| crystal | space group | case | functional | remark | result |
|---|---|---|---|---|---|
| ordered Hg<sub>0.5</sub>Cd<sub>0.5</sub>O | C2/m, monoclinic | (100) face | r2SCAN+rVV10 | - | surface energy σ 0.8 J/m^2 |
| SnPtPr | F-43m, cubic | - | r²SCAN | 4f moments left out | largest site-resolved magnetic moment 0.12 μ_B; magnetization 0.09 T; magnitude of the spin polarisation P at the Fermi energy 63 %; min(E<sub>non</sub>-FM) − E<sub>FM</sub> 5 meV per magnetic atom |
| Mg<sub>2</sub>Ca<sub>3</sub>As<sub>2</sub>S<sub>2</sub> | C2/m, monoclinic | - | r²SCAN | - | calculated min. direct gap 1.50 eV |
| TiThO<sub>4</sub> | I4<sub>1</sub>/a, tetragonal | - | r²SCAN | - | formation energy per atom -3.7 eV atom⁻¹ |
| triclinic Ag2TiWO6 | P-1 | without spin polarization | r²SCAN | - | cell volume per atom 14 Å³/atom |
| RhZn | Pm-3m | no spin | r²SCAN | - | formation energy per atom -0.4 eV atom⁻¹ |
| MoO<sub>2</sub>F<sub>2</sub> | P6<sub>3</sub>, hexagonal | - | r2SCAN+rVV10 | - | shear modulus 13 GPa; Young's modulus (Y) 31 GPa |
| Cu2OF2 | C2/c | - | r2SCAN+U+rVV10 | - | calculated energy gap 2.2 eV |
| Sr3RhO5 | P-1 | - | r²SCAN | the magnetic order is undecided | largest site-resolved magnetic moment 0.63 μ_B; magnetization 0.06 T; magnitude of the spin polarisation P at the Fermi energy 92 %; min(E<sub>non</sub>-FM) − E<sub>FM</sub> 1 meV per magnetic atom |
| TiAl<sub>2</sub>AuS<sub>5</sub> | Pc, monoclinic | - | r2SCAN+rVV10 | - | density 4.41 g/cm³; energy above the lowest-energy combination of other phases 43 meV atom⁻¹; cohesive energy of the solid 4.67 eV atom⁻¹; D(E<sub>F</sub>) 0.13 per eV per atom |
| LiBe4BN4 | R-3m | - | r²SCAN | - | formation energy per atom -1.1 eV atom⁻¹ |
| NbSc<sub>2</sub>MgO<sub>5</sub>N | P1, triclinic | - | r²SCAN | - | calculated energy gap 3.6 eV |